Simulation summary

amorphous 5:1:6 indium-gallium-zinc oxide, O atom (bonded to 2 In and 2 Zn; 2.97 Å from the defect) at an O vacancy holding one H (charge -1; as H on metal; the missing O was bonded to 1 In and 2 Zn; nearest metals Zn at 1.9 Å, Zn at 2.0 Å, In at 2.4 Å, In at 2.7 Å and Zn at 2.8 Å) by r2SCAN (remark: not checked against measurements; a learned potential made the glass; metals trap two of the electrons, and in HSE06 such forms are almost never as stable as charge +1; without the cell's charged background, about 0.2 eV higher per unit of positive charge; with the core hole its sign may differ) → initial-state contribution to the O 1s binding energy shift from the average over O atoms in the defect-free film 0.10 eV, initial-state ΔBE(O 1s) vs. the same atom without the defect 0.05 eV
amorphous In-Zn-O with In:Zn = 5:1, O atom (bonded to 2 In and 1 Zn; 2.89 Å from the defect) at an O vacancy holding one H (charge -1; as H on metal; the missing O was bonded to 3 In; nearest metals In at 1.8 Å, In at 2.1 Å, In at 2.4 Å, In at 3.4 Å and In at 3.6 Å) by r2SCAN (remark: not checked against measurements; a learned potential made the glass; it may ionize in a larger cell; metals trap two of the electrons, and in HSE06 such forms are almost never as stable as charge +1; without the cell's charged background, about 0.2 eV higher per unit of positive charge; with the core hole its sign may differ) → initial-state contribution to the O 1s binding energy shift from the average over O atoms in the defect-free film -0.29 eV, initial-state ΔBE(O 1s) vs. the same atom without the defect -0.26 eV
amorphous In-Ga-Zn oxide (In:Ga:Zn = 5:1:3), O atom (bonded to 4 In; 3.03 Å from the defect) at an O vacancy (charge +2; the missing O was bonded to 2 In and 2 Zn; nearest metals Zn at 1.8 Å, Zn at 2.0 Å, In at 2.4 Å, In at 2.4 Å and Ga at 3.1 Å) by r2SCAN (remark: not checked against measurements; a learned potential made the glass; includes a lasting rearrangement of the glass; without the cell's charged background, about 0.2 eV higher per unit of positive charge; with the core hole its sign may differ) → initial-state contribution to the O 1s binding energy shift from the average over O atoms in the defect-free film 0.22 eV, initial-state ΔBE(O 1s) vs. the same atom without the defect -0.05 eV
amorphous-phase Ga2O3, O atom (bonded to 3 Ga; 2.60 Å from the defect) at an O vacancy (charge +2; the missing O was bonded to 3 Ga; nearest metals Ga at 1.7 Å, Ga at 2.0 Å, Ga at 2.8 Å, Ga at 3.3 Å and Ga at 3.3 Å) by r2SCAN (remark: not checked against measurements; a learned potential made the glass; includes a lasting rearrangement of the glass; without the cell's charged background, about 0.2 eV higher per unit of positive charge; with the core hole its sign may differ) → initial-state contribution to the O 1s binding energy shift from the average over O atoms in the defect-free film 0.43 eV, initial-state ΔBE(O 1s) vs. the same atom without the defect 0.24 eV
amorphous 1:3:6 indium-gallium-zinc oxide, O atom (bonded to 1 Ga and 2 Zn; 1.95 Å from the defect) at an O vacancy (charge +2; the missing O was bonded to 1 Ga and 3 Zn; nearest metals Zn at 1.7 Å, Ga at 2.3 Å, Ga at 2.6 Å, Zn at 2.8 Å and Zn at 2.8 Å) by r2SCAN (remark: not checked against measurements; a learned potential made the glass; includes a lasting rearrangement of the glass; without the cell's charged background, about 0.2 eV higher per unit of positive charge; with the core hole its sign may differ) → initial-state contribution to the O 1s binding energy shift from the average over O atoms in the defect-free film -0.27 eV, initial-state ΔBE(O 1s) vs. the same atom without the defect 0.27 eV
amorphous Ga-Zn-O with Ga:Zn = 2:1, O atom (bonded to 2 Ga and 2 Zn; to 3 Ga without the defect; 2.67 Å from the defect) at interstitial H (charge -1; as H on metal; nearest metals Zn at 1.7 Å, Ga at 1.7 Å, Ga at 3.2 Å, Ga at 3.3 Å and Ga at 3.4 Å) by r2SCAN (remark: not checked against measurements; a learned potential made the glass; usually not the lowest form at this charge; includes a lasting rearrangement of the glass; without the cell's charged background, about 0.2 eV higher per unit of positive charge; with the core hole its sign may differ) → initial-state contribution to the O 1s binding energy shift from the average over O atoms in the defect-free film 0.13 eV, initial-state ΔBE(O 1s) vs. the same atom without the defect -0.41 eV
amorphous In-Ga-Zn oxide (In:Ga:Zn = 10:1:1), O atom (bonded to 3 In and 1 Ga; 2.70 Å from the defect) at an O vacancy holding two H (charge +2; as one H on metal and a hydroxyl; the missing O was bonded to 3 In and 1 Ga; nearest metals Ga at 1.8 Å, In at 2.2 Å, In at 2.5 Å, In at 2.8 Å and In at 3.6 Å) by r2SCAN (remark: not checked against measurements; a learned potential made the glass; includes a lasting rearrangement of the glass; without the cell's charged background, about 0.2 eV higher per unit of positive charge; with the core hole its sign may differ) → initial-state contribution to the O 1s binding energy shift from the average over O atoms in the defect-free film 0.11 eV, initial-state ΔBE(O 1s) vs. the same atom without the defect 0.06 eV
amorphous 1:1:2 indium-gallium-zinc oxide, O atom (bonded to 1 In, 2 Ga and 1 Zn; 3.28 Å from the defect) at an O vacancy (charge +2; the missing O was bonded to 2 In and 1 Ga; nearest metals In at 2.3 Å, In at 2.3 Å, Ga at 3.2 Å, Ga at 3.3 Å and Ga at 3.3 Å) by r2SCAN (remark: not checked against measurements; a learned potential made the glass; includes a lasting rearrangement of the glass; without the cell's charged background, about 0.2 eV higher per unit of positive charge; with the core hole its sign may differ) → initial-state contribution to the O 1s binding energy shift from the average over O atoms in the defect-free film 0.34 eV, initial-state ΔBE(O 1s) vs. the same atom without the defect 0.14 eV
amorphous In-Ga-O with In:Ga = 1:5, O atom (bonded to 3 Ga; 2.76 Å from the defect) at an O vacancy (charge 0; the missing O was bonded to 3 Ga; nearest metals Ga at 1.5 Å, Ga at 2.0 Å, Ga at 2.1 Å, In at 3.5 Å and Ga at 3.7 Å) by r2SCAN (remark: not checked against measurements; a learned potential made the glass; with the core hole its sign may differ) → initial-state contribution to the O 1s binding energy shift from the average over O atoms in the defect-free film -0.71 eV, initial-state ΔBE(O 1s) vs. the same atom without the defect -0.15 eV
amorphous 3:1:2 indium-gallium-zinc oxide, O atom (bonded to 3 In and 1 Ga; 3.22 Å from the defect) at an O vacancy holding two H (charge +2; as one H on metal and a hydroxyl; the missing O was bonded to 1 In and 2 Zn; nearest metals Zn at 1.9 Å, Zn at 2.0 Å, In at 2.1 Å, In at 3.3 Å and Ga at 3.4 Å) by r2SCAN (remark: not checked against measurements; a learned potential made the glass; without the cell's charged background, about 0.2 eV higher per unit of positive charge; with the core hole its sign may differ) → initial-state contribution to the O 1s binding energy shift from the average over O atoms in the defect-free film 0.99 eV, initial-state ΔBE(O 1s) vs. the same atom without the defect 0.18 eV
amorphous 2:3:1 indium-gallium-zinc oxide, O atom (bonded to 2 In and 2 Zn; 3.85 Å from the defect) at an O vacancy holding one H (charge -1; as H on metal; the missing O was bonded to 2 In, 1 Ga and 1 Zn; nearest metals In at 1.7 Å, Zn at 2.2 Å, Ga at 2.3 Å, In at 3.1 Å and Ga at 3.4 Å) by r2SCAN (remark: not checked against measurements; a learned potential made the glass; it may ionize in a larger cell; metals trap two of the electrons, and in HSE06 such forms are almost never as stable as charge +1; without the cell's charged background, about 0.2 eV higher per unit of positive charge; with the core hole its sign may differ) → initial-state contribution to the O 1s binding energy shift from the average over O atoms in the defect-free film -0.13 eV, initial-state ΔBE(O 1s) vs. the same atom without the defect 0.28 eV
amorphous Ga-Zn oxide (Ga:Zn = 5:1), O atom (of a hydroxyl; neighbours Ga at 1.90 Å (which has 4 O), Ga at 2.01 Å (5 O); H at 1.001 Å; 1.0 Å from the defect) at interstitial H (charge -1; as a hydroxyl; nearest metals Ga at 2.3 Å, Ga at 2.4 Å, Ga at 2.6 Å, Zn at 2.7 Å and Ga at 3.1 Å) by r2SCAN (remark: not checked against measurements; a learned potential made the glass; metals trap two of the electrons; without the cell's charged background, about 0.2 eV higher per unit of positive charge; with the core hole its sign may differ) → initial-state contribution to the O 1s binding energy shift from the average over O atoms in the defect-free film 0.30 eV, initial-state ΔBE(O 1s) vs. the same atom without the defect 0.25 eV
amorphous 1:2:1 indium-gallium-zinc oxide, O atom (neighbours Ga at 1.81 Å (which has 4 O), Ga at 1.86 Å (4 O), In at 2.25 Å (4 O); 2.67 Å from the defect) at an O vacancy holding one H (charge -1; as H on metal; the missing O was bonded to 1 In, 1 Ga and 1 Zn; nearest metals Zn at 1.7 Å, Ga at 1.9 Å, In at 2.6 Å, Ga at 3.0 Å and Ga at 3.4 Å) by r2SCAN (remark: not checked against measurements; a learned potential made the glass; it may ionize in a larger cell; metals trap two of the electrons, and in HSE06 such forms are almost never as stable as charge +1; without the cell's charged background, about 0.2 eV higher per unit of positive charge; with the core hole its sign may differ) → initial-state contribution to the O 1s binding energy shift from the average over O atoms in the defect-free film -0.22 eV, initial-state ΔBE(O 1s) vs. the same atom without the defect -0.82 eV
amorphous In-Ga oxide (In:Ga = 1:1), O atom (bonded to 1 In and 2 Ga; 2.49 Å from the defect) at an O vacancy with one H 2.1 Å away (charge -1; as H on metal; the missing O was bonded to 1 In and 2 Ga; the metals nearest to the vacant site are Ga at 1.4 Å, In at 1.7 Å, Ga at 2.5 Å, Ga at 3.4 Å and Ga at 3.4 Å) by r2SCAN (remark: not checked against measurements; a learned potential made the glass; the structure isn't a minimum in HSE06; metals trap two of the electrons, and in HSE06 such forms are almost never as stable as charge +1; without the cell's charged background, about 0.2 eV higher per unit of positive charge; with the core hole its sign may differ) → initial-state contribution to the O 1s binding energy shift from the average over O atoms in the defect-free film -0.12 eV, initial-state ΔBE(O 1s) vs. the same atom without the defect 0.25 eV
amorphous 3:1:1 indium-gallium-zinc oxide, O atom (neighbours Ga at 1.86 Å (which has 4 O), Ga at 2.09 Å (4 O), In at 2.17 Å (6 O), In at 2.33 Å (6 O); 2.36 Å from the defect) at an O vacancy (charge 0; the missing O was bonded to 1 In and 2 Ga; nearest metals In at 1.5 Å, Ga at 1.6 Å, Ga at 2.4 Å, Zn at 2.7 Å and In at 3.4 Å) by r2SCAN (remark: not checked against measurements; a learned potential made the glass; with the core hole its sign may differ) → initial-state contribution to the O 1s binding energy shift from the average over O atoms in the defect-free film 0.57 eV, initial-state ΔBE(O 1s) vs. the same atom without the defect 0.37 eV
amorphous Ga-Zn-O with Ga:Zn = 1:2, O atom (bonded to 4 Zn; 2.82 Å from the defect) at an O vacancy holding two H (charge +2; as one H on metal and a hydroxyl; the missing O was bonded to 1 Ga and 3 Zn; nearest metals Ga at 1.7 Å, Zn at 2.1 Å, Zn at 2.3 Å, Zn at 2.9 Å and Ga at 3.4 Å) by r2SCAN (remark: not checked against measurements; a learned potential made the glass; without the cell's charged background, about 0.2 eV higher per unit of positive charge; with the core hole its sign may differ) → initial-state contribution to the O 1s binding energy shift from the average over O atoms in the defect-free film 0.08 eV, initial-state ΔBE(O 1s) vs. the same atom without the defect 0.23 eV